Computed values

Within r2SCAN meta-GGA, TiFeP(10-10) (P-62m) (15.3 Å film) (remark: doubtful) is found to have a density of states within about 0.2 eV of the Fermi level of 0.548 states/eV per atom, a spin polarisation near the Fermi level of -7.38 % and a largest spin moment on one atom of 2.696 μB.

Within HISS, the (10-10) surface of Mn2Fe3Al4 (P-3m1) (3.5 Å film) is found to have a density of states within about 0.2 eV of the Fermi level of 0.251 states/eV per atom, a spin polarisation near the Fermi level of -14.66 % and a largest spin moment on one atom of 4.149 μB.

TiPdZnAl (F-43m) was studied in HSE06 hybrid DFT, where its density of states within about 0.2 eV of the Fermi level equals 0.372 states/eV per atom and its mean Fermi velocity equals 5.538 10⁵ m/s.

Within r2SCAN+SOC, Nb3Cr (Fm-3m) is found to have a density of states within about 0.2 eV of the Fermi level of 1.244 states/eV per atom and a mean Fermi velocity of 4.826 10⁵ m/s.

Within r2SCAN meta-GGA, a thin (10-10)-oriented layer of Sc3Ir2In3 (about 13 Å thick (on the ordered crystal's own axes), with Hf for the outermost Sc) is found to have a density of states within about 0.2 eV of the Fermi level of 0.673 states/eV per atom.

RhPtGe2(010) (Pmn21) (5.5 Å film) was studied in optPBE-vdW, where its density of states within about 0.2 eV of the Fermi level equals 0.648 states/eV per atom.

Within DFT-LDA, CoNbGe2 (P4/nmm) is found to have a density of states within about 0.2 eV of the Fermi level of 0.583 states/eV per atom.

Within DFT (PBEsol), Fe3Sn (Pm-3m) (remark: doubtful) is found to have a density of states within about 0.2 eV of the Fermi level of 0.825 states/eV per atom, a mean Fermi velocity of 2.908 10⁵ m/s and a spin polarisation near the Fermi level of -26.97 %.

Within r2SCAN meta-GGA, YCuP (P-6m2) is found to have a density of states within about 0.2 eV of the Fermi level of 0.425 states/eV per atom and a mean Fermi velocity of 4.736 10⁵ m/s.

The (110) surface of Mg2Y3Au2AgIn (Amm2) (3.8 Å film) was studied in r2SCAN meta-GGA, where its density of states within about 0.2 eV of the Fermi level equals 1.003 states/eV per atom.

Within DFT (PBEsol), RhNi2Zn3(101) (P4/mmm) (8.3 Å film) is found to have a density of states within about 0.2 eV of the Fermi level of 0.585 states/eV per atom.

YbPdPb (P-62m) was studied in HSE06 hybrid DFT, where its density of states within about 0.2 eV of the Fermi level equals 0.385 states/eV per atom.

Within DFT-LDA, a thin (10-10)-oriented layer of Zr2CoGa3 (about 9 Å thick (on the ordered crystal's own axes), with Si for the outermost Ga) is found to have a density of states within about 0.2 eV of the Fermi level of 0.924 states/eV per atom.

MgNb2Ir2(100) (P4/mbm) (11.5 Å film) was studied in r2SCAN meta-GGA, where its density of states within about 0.2 eV of the Fermi level equals 0.900 states/eV per atom.

Co2PtNi4(100) (Imm2) (3.8 Å film) was studied in WC, where its density of states within about 0.2 eV of the Fermi level equals 1.451 states/eV per atom, its spin polarisation near the Fermi level equals -75.27 % and its largest spin moment on one atom equals 2.024 μB.

The (010) surface of Zr2ZnAl (Amm2) (5.0 Å film) was studied in HSE12s, where its density of states within about 0.2 eV of the Fermi level equals 0.914 states/eV per atom.